Computed values

Task: estimate the PBE+D4 result for Li3PSe2S2 (space group Fmm2) (remark: doubtful).
Answer: CBM effective mass 1.08 m₀

Task: estimate the PBEsol result for Si7Ge5N16 (space group P1) (remark: doubtful).
Answer: formation energy -0.82 eV per atom